| Formula | Space group | Method | Bulk modulus [GPa] |
|---|---|---|---|
| YCo | Pnma, orthorhombic | DFT (r2SCAN) | 67 |
| 2H-YCuO₂ | - | DFT (r2SCAN) | 128 |
| LuScVFe₃ | Cmc2₁, orthorhombic | DFT (r2SCAN) | 98 |
| MnHf2MoN2 | Pmma | DFT (r2SCAN) | 218 |
| Ni₂Fe₃GaO₈ | R3m, rhombohedral | r²SCAN+U | 191 |
| Ta₂VNi₆Ga₃ | Cmcm, orthorhombic | DFT (r2SCAN) | 193 |
| Cu₃MgSi₄O₁₂ | Pmc2₁, orthorhombic | r²SCAN+U | 45 |
| CuSi₂O₅ | C2/m, monoclinic | r²SCAN+U+rVV10 | 31 |
| V₆FeSn | Pm3̄, cubic | DFT (r2SCAN) | 164 |
| Mg₉V₇O₁₆ | C2/m, monoclinic | r²SCAN+U | 174 |
| Mn₃FeIr₂ | P1, triclinic | DFT (r2SCAN) | 161 |
| Hf₂TaC₂N | P6₃mc, hexagonal | DFT (r2SCAN) | 286 |